{"compound": "ScHfSbO6", "space_group": "P312", "system": "(0001) surface", "method": "DFT (r2SCAN)", "remark": "may be polar", "γ_surf [J m-2]": 2.59}
{"compound": "tetragonal AgCuHgGeTe₄", "space_group": "I4̄", "system": "(114) surface plane", "method": "DFT (r2SCAN)", "γ_surf [J m-2]": 0.34}
{"compound": "monoclinic Fe₅B₂", "space_group": "C2/c", "system": "(111) surface plane", "method": "r2SCAN+rVV10", "γ_surf [J m-2]": 2.93}
{"compound": "trigonal magnesium orthosilicate (Mg₂SiO₄)", "space_group": "P3̄m1", "system": "(112̄0) surface plane", "method": "DFT (r2SCAN)", "γ_surf [J m-2]": 1.62}
{"compound": "orthorhombic Zr₃O₃N₂", "space_group": "Cmcm", "system": "(023) surface plane", "method": "r2SCAN+rVV10", "γ_surf [J m-2]": 1.35}
{"compound": "Sc3PtSi3", "space_group": "Pnma", "system": "(101) surface", "method": "DFT (r2SCAN)", "γ_surf [J m-2]": 1.46}
{"compound": "hexagonal V₅Ge₃C", "space_group": "P6₃/mcm", "system": "(101̄1) surface plane", "method": "DFT (r2SCAN)", "γ_surf [J m-2]": 1.99}
{"compound": "orthorhombic YCu₄Si₂", "space_group": "Cmmm", "system": "(150) surface plane", "method": "DFT (r2SCAN)", "γ_surf [J m-2]": 1.48}
{"compound": "orthorhombic Sc₃NSe₃", "space_group": "Pnma", "system": "(100) surface plane", "method": "DFT (r2SCAN)", "γ_surf [J m-2]": 0.25}
{"compound": "monoclinic Pd₅B", "space_group": "P2₁/c", "system": "(102̄) surface plane", "method": "DFT (r2SCAN)", "γ_surf [J m-2]": 1.68}
{"compound": "Mg2Pd3In", "space_group": "R-3m", "system": "(10-11) surface", "method": "DFT (r2SCAN)", "γ_surf [J m-2]": 0.98}
{"compound": "hexagonal Ta₃GaC₂", "space_group": "P6₃/mmc", "system": "(101̄0) surface plane", "method": "DFT (r2SCAN)", "γ_surf [J m-2]": 2.13}
{"compound": "Sr2YTaO6", "space_group": "I4/m", "system": "(110) surface", "method": "DFT (r2SCAN)", "γ_surf [J m-2]": 1.14}
{"compound": "orthorhombic KAg₃Al₂", "space_group": "Cmcm", "system": "(310) surface plane", "method": "DFT (r2SCAN)", "γ_surf [J m-2]": 0.75}
{"compound": "Pt12Si5", "space_group": "I4/m", "system": "(110) surface", "method": "DFT (r2SCAN)", "γ_surf [J m-2]": 1.28}
{"compound": "cubic Sc₃TlO", "space_group": "Pm3̄m", "system": "(111) surface plane", "method": "r2SCAN+rVV10", "γ_surf [J m-2]": 1.38}
{"compound": "cubic CuGa₅O₈", "space_group": "F4̄3m", "system": "(211) surface plane", "method": "r2SCAN+U", "γ_surf [J m-2]": 1.23}
{"compound": "WRh", "space_group": "Pmma", "system": "(100) surface", "method": "DFT (r2SCAN)", "γ_surf [J m-2]": 2.64}
{"compound": "Sc3CO2", "space_group": "Immm", "system": "(105) surface", "method": "DFT (r2SCAN)", "γ_surf [J m-2]": 1.44}
{"compound": "monoclinic GaCrO₃", "space_group": "C2/c", "system": "(001) surface plane", "method": "r2SCAN+U", "γ_surf [J m-2]": 1.39}
{"compound": "monoclinic In₂HfS₃", "space_group": "P2₁/m", "system": "(201̄) surface plane", "method": "r2SCAN+rVV10", "γ_surf [J m-2]": 0.26}
{"compound": "monoclinic SrZn₃O₄", "space_group": "Cm", "system": "(401) surface plane", "method": "DFT (r2SCAN)", "γ_surf [J m-2]": 0.86}
{"compound": "monoclinic CaMgF₄", "space_group": "C2/c", "system": "(021) surface plane", "method": "DFT (r2SCAN)", "γ_surf [J m-2]": 0.54}
{"compound": "antiperovskite Nd₃InC", "system": "(111) surface plane", "method": "DFT (r2SCAN)", "remark": "perhaps lowered by a distortion", "γ_surf [J m-2]": 1.07}
{"compound": "Ca3Bi4", "space_group": "Fdd2", "system": "(111) surface", "method": "DFT (r2SCAN)", "γ_surf [J m-2]": 0.44}
{"compound": "tetragonal HfZrSb", "space_group": "P4/nmm", "system": "(110) surface plane", "method": "DFT (r2SCAN)", "γ_surf [J m-2]": 1.39}
{"compound": "hexagonal YMgCd", "space_group": "P6̄2m", "system": "(112̄1) surface plane", "method": "DFT (r2SCAN)", "γ_surf [J m-2]": 1.04}
{"compound": "simple cubic barium bismuthate", "system": "(100) surface plane", "method": "DFT (r2SCAN)", "γ_surf [J m-2]": 0.66}
{"compound": "Sr2MnGaO5", "space_group": "Ima2", "system": "(010) surface", "method": "DFT (r2SCAN)", "γ_surf [J m-2]": 1.20}
{"compound": "monoclinic Ba₂Cu₂ThS₅", "space_group": "C2/m", "system": "(311̄) surface plane", "method": "DFT (r2SCAN)", "γ_surf [J m-2]": 0.47}
{"compound": "ScHf5Si4", "space_group": "P4/m", "system": "(121) surface", "method": "DFT (r2SCAN)", "γ_surf [J m-2]": 1.96}
{"compound": "cubic pyrochlore scandium pyrogermanate", "system": "(111) surface plane", "method": "r2SCAN+rVV10", "γ_surf [J m-2]": 1.81}